Calculated properties

Task: estimate the r²SCAN+rVV10 result for a Zn atom (bonded to 3 Ru of the surface) of the adsorbed product of the step ZnEt* → Zn* + Et* (earlier: ZnEt2 dissociates at its bond to Et) on clean Ru(0001) (adsorbed at an areal density of 0.99/nm²) (remark: the product may have lower forms).
Answer: shortest Zn–Ru_surf bond distance 2.52 angstrom, longest Zn–Ru bond length to the surface 2.56 angstrom and vertical position with respect to the top non-H surface atom prior to adsorption 2.0 angstrom